Within optB88-vdW, CaRhGa3 (100) (I4mm, tetragonal) (8.4 Å thick) is found to have a density of states within about 0.2 eV of the Fermi energy of 0.565 states/eV per atom.